Q: What does r2SCAN+rVV10 give for Zn4Sb3Te (space group I-42m)?
A: The density is 5.72 g cm⁻³, the energy relative to competing phases is 159 meV per atom, the E_coh per atom is 2.22 eV atom⁻¹ and the DOS(E_F) is 0.51 per eV per atom.

Task: estimate the Boltzmann equation in the hybrid HSE06 result for ordered Ga0.2Al0.8P (space group Cmc2_1) (temperature: 300, grain: 20).
Answer: direction-averaged lattice thermal conductivity κ_lat at 300 K from the HSE06 phonon BTE 39.97 W/m·K, lattice thermal conductivity along the least conductive direction at 300 K (BTE, HSE06) 33.61 W/m·K, HSE06 Boltzmann-transport lattice thermal conductivity anisotropy (highest/lowest direction) at 300 K 1.35, mode-averaged relative phonon linewidth ⟨Γ/ω⟩ (HSE06 + BTE, 300 K) 0.38 %, ratio of coherences' conductivity κ_C to total lattice thermal conductivity at 300 K (Boltzmann equation, HSE06) 0.75 % and HSE06 mean lattice thermal conductivity κ_lat at 300 K including boundary scattering in 20 nm grains 5.7 W/m·K

Task: estimate the the Bethe-Salpeter equation (on r2SCAN's bands) result for Cs5KTi2O7 (space group P2_1) (gap: HSE06).
Answer: BSE binding energy of the lowest singlet exciton 1.326 eV, energy separation from S_1 to the first bright excitonic state 354 meV, offset above S_1 of the lowest singlet exciton that is not optically dark 0.000 meV, first bright exciton's total oscillator strength 0.27 per nm³ and polarization-maximized oscillator strength of the lowest bright excitonic transition 0.8 per nm³

Task: estimate the PBEsol result for the (111) surface of Y2NiRh (space group Fm-3m) (no spin).
Answer: work function Φ 3.1 eV

Q: What does HSE06 with spin-orbit coupling give for CaPb2SnSe4 (space group P4/mmm)?
A: The HSE06 band gap including spin–orbit coupling is 0.00 eV, the E_inv (HSE06, negative for inverted bands) is -0.59 eV and the topological energy gap from the HSE06 hybrid functional is 0.00 eV.

Task: estimate the r2SCAN result for Sc2Ta2C3N (space group I4/mmm).
Answer: enthalpy of formation -1.1 eV atom⁻¹

Task: estimate the r2SCAN+rVV10 result for NaNbTe2 (space group P6_3/mmc) (temperature: 300).
Answer: lattice thermal conductivity along the most conductive direction at 300 K (BTE, r2SCAN) 5.39 W/m·K, isotope-pure κ_ph at T = 300 K, averaged over directions (BTE, r2SCAN) 4.42 W/m·K, Γ_4ph/Γ_total of heat-carrying phonons at 300 K (r2SCAN, BTE) 7.9 %, Λ at κ_cum/κ_L = 0.5 (r2SCAN phonon BTE, 300 K) 19.6 nm, κ_ph,a (300 K, r2SCAN BTE) 5.39 W/m·K and BTE-calculated b-direction phonon thermal conductivity κ_ph at 300 K in r2SCAN 5.39 W/m·K

Task: estimate the r2SCAN result for HfBeSi (space group Pmmm).
Answer: ρλ figure of merit 39.9 10⁻¹⁶ Ω m², resistivity times electron mean free path along the axis where the product is smallest 35.4 10⁻¹⁶ Ω m², ρλ along the worst axis 45.9 10⁻¹⁶ Ω m² and current spin polarization P (majority minus minority) 0.00 %